Computed values

We ran r2SCAN on Al replacing Pt at the peak of the γ-surface path for a 1/6[11-2] displacement on (111) in platinum (space group Fm-3m) and found that its Bader charge on Al at the site closest to the fault plane is 2.26 e, its d_min(Al–X) at the site nearest the fault plane, X = any neighboring atom is 2.707 Å, its Q_Bader(Al), far from the fault is 2.29 e, its dNN(Al) far from the fault is 2.732 Å and its relaxation volume far from the fault is -2.0 Å³.
When the point defect Pd_Hf in monoclinic hafnium dioxide (space group P21/c) is calculated with HSE06 (remark: less sure for a partly filled d or f shell; a charge may not be stable; the host's gap may be too narrow), the charge-state transition level (0/−) referenced to the VBM is 2.32 eV, the charge-state transition level (0/−) under the CBM is 3.37 eV, the charge-state transition level (−/2−) referenced to the VBM is 2.46 eV and the charge-state transition level (−/2−) under the CBM is 3.22 eV.
We ran r2SCAN on LuNiGe (space group Pnma) (r2SCAN structure, axes b < a < c) and found that its ballistic-limit conductance per cross-sectional area, current crossing the (111) plane is 0.525 ×10¹⁵ S/m².
We ran PBEsol on HSE06 geometries on the (N_O–V_O) defect complex in hafnon (hafnium orthosilicate) (charge 0, spin 1/2, about Cs symmetry, nucleus: Hf with 1 N at 2.11 Å and 7 O at 2.12 to 2.33 Å, 3.54 Å from the atom with the most spin) (remark: this charge is never the stable one; the isotropic part lacks core polarization) and found that its isotropic hyperfine coupling constant of ¹⁷⁷Hf is 65.9 MHz and its axial hyperfine constant b of hafnium-177 with A∥ = a + 2b is 4.09 MHz.
We ran transition-state theory on optB88-vdW//r²SCAN+rVV10 on the reaction Mo(CO)6 → Mo(CO)5* + CO at a full inhibitor layer of 1-octanethiol (bound by OctSH + OH* → C8H17S* + H2O; 4.5 per nm²), less one molecule per cell, on amorphous Al2O3 with 7.2 OH per nm² (1.11 nm² cell, gas at 10 Pa) (remark: not checked against measurements; from a constrained structure, not a true saddle; one patch of a glass that a learned potential made; the slab has a lower form; with estimated vibrations) and found that its log10 of the rate constant from the adsorbed state in s⁻¹ at 250 °C is -28.8.
When an O atom (bonded to 3 In and 1 Ga at 1.95 to 2.22 Å) in amorphous mixed oxide of indium, gallium and zinc in the atomic proportions 1:2:1 (pristine, quenched model 3) is calculated with LAK on r²SCAN geometries (remark: such values missed their lab check; a learned potential made the glass), the ¹⁷O C_Q is 1.62 MHz.
We ran harmonic transition-state theory on rev-vdW-DF2 on the CHCHCHCHCHCHCCH + O → CHCHCHCHCHCHCC + OH reaction with all species adsorbed on Cu(111) (remark: this method missed its lab check on barriers; close to its periodic image, so may depend on the cell's size) and found that its 200 °C forward rate constant per site at unit coverages, log10(k/s⁻¹) is 7.0, its 300 °C forward rate constant per site at unit coverages, log10(k/s⁻¹) is 8.1, its 400 °C forward rate constant per site at unit coverages, log10(k/s⁻¹) is 9.0 and its base-10 logarithm of the per-site reverse rate constant in s⁻¹ at 300 °C and unit coverages is 5.3.
We ran HISS on O_i defect in amorphous In-Ga oxide, cation ratio In:Ga = 1:1 (at a site where it rests at charge 0 as a peroxide ion, with O bonded to In at 2.17 Å, In at 2.19 Å, and O bonded to Ga at 1.96 Å, Ga at 2.20 Å, In at 2.29 Å) (remark: a learned potential made the glass; not checked against measurements, and a related check on crystals missed; a single hole may be bound too weakly; one site in one model) and found that its effective two-electron correlation energy (U_eff) is -1.21 eV.
When the reaction Ti(CH3CH(CH3)O)2(NH)* + H* → Ti(CH3CH(CH3)O)(NH)* + CH3CH(CH3)OH* on N/Ti-terminated TiN(100) is calculated with optB88-vdW//rev-vdW-DF2 (remark: this method puts whole depositions too far uphill), the ΔE of reaction with adsorbates at infinite separation is 1.50 eV.
We ran HISS on O vacancy near the amorphous HfO2/amorphous In2O3 interface (site in the amorphous In2O3 film, 0.3 Å off interface 2, bonds to 2 hafnium and 2 indium) (remark: one site in one model; one charge is only metastable; the defect moves or rebonds away from this site; not converged with the cell's size; a lower structure may be missing; the same calculation in HSE06 missed its lab check) and found that its (+2/0) charge transition level above the a-In2O3 VBM is 4.09 eV.
We ran PBE0-D3(BJ) on gaseous HfCl4(thf) (thf: tetrahydrofuran) and found that its electric dipole moment is 6.99 D, its HOMO level is -8.63 eV, its calculated E_gap (HOMO-LUMO) is 7.06 eV, its E_ZPE is 326.3 kJ/mol, its standard-state entropy at 298 K is 507 J/(mol K) and its harmonic IR peak position of the most intense band is 368 cm^-1.
When pyrite-type nickel diarsenide (space group Pa-3) (geometry optimized at the r²SCAN level) is calculated with HSE06, the ρ₀ × λ, isotropic constant electron mean free path is 39.2 ×10⁻¹⁶ Ω m².